According to DD-PBE0 on HSE06 geometries, the Li–Be complex (Li_{Ga}–Be_{i}) in wurtzite GaN (space group #186) (charge +1, spin 1/2, about Cs symmetry, nucleus: Ga with 4 N at 1.94 to 1.95 Å, 3.49 Å from the atom with the most spin) (remark: the isotropic part lacks core polarization) has an isotropic ⁶⁹Ga hyperfine coupling a of -12.8 MHz and an axial ⁶⁹Ga hyperfine coupling b (A∥ = a + 2b) of 0.50 MHz.